Simulation summary

Cr(SO4)F (C2/c) by HSE06 hybrid DFT => calculated smallest direct gap 4.69 eV, density 3.39 g/cm^3, decomposition energy (negative if stable) 1 meV/atom